Computed values

When TlCoBiCl6 (No. 149) is calculated with PBEsol, the mean atomic volume is 29.3 Å³/atom.
When YCoRuGe2 (No. 119) is calculated with r2SCAN, the a is 4.074 Å and the unit-cell parameter c is 10.02 Å.